First-principles data

Compound	Symmetry	System	Functional	Remark	Result
InGaZnO4 (IGZO)	P2/m	Sn_In-V_Ga complex, chemically ordered alloy	DFT-HSE06	shallow levels aren't counted	minimum stable charge -2 e
CuCdAlTe3	Cm	V on Cu's site	r2SCAN+rVV10 with HSE06 band edges	-	zero-phonon line for hole capture in charge state 0 1.16 eV; relaxation energy for hole capture in charge state 0 0.13 eV; luminescence peak if a centre of charge 0 captures a hole radiatively 1.03 eV; PL FWHM (300 K, hole capture, initial charge 0) 0.19 eV
SrGaSbO	P63mc	(10-10) surface, ending in half a plane of Ga2O2 over SrSb	DFT-r2SCAN	-	surface energy σ 0.54 J m⁻²
MoO3 (molybdenum(VI) oxide)	Pna21	S_O, Wyckoff position 4a (0.2, 0.29, 0.46)	DFT-HSE06	-	(+4/+3) CTL above the VBM 2.50 eV; (+4/+3) CTL below the CBM 0.58 eV; (+1/0) CTL above the VBM 2.51 eV; (+1/0) CTL below the CBM 0.56 eV